Calculated properties

MS-B86bl run on orthorhombic PdSiS [Pca2_1] finished: volume = 16.4 Å³ per atom